| crystal | case | theory | remark | quadrupole coupling C_Q of ¹⁷O [MHz] |
|---|---|---|---|---|
| low-density a-InGaZnO$_{4}$ (ρ = 5.24 g/cm³) | O atom (bonded to 1 In, 1 Ga and 2 Zn at 1.87 to 2.29 Å), quenched sample no. 1, free of defects | HSE06 on r²SCAN geometries | such values missed their lab check; a learned potential made the glass | 2.07 |